DFT results

Compound  Theory  Shortest N-Mo distance (adsorbate N, surface Mo) [Å]  C–N bond length in the adsorbate [Å]  Intramolecular N–N bond length of the adsorbed species [Å]
(CH3)2NNH2/Mo(110) adsorption system  rev-vdW-DF2  2.28  1.48  1.48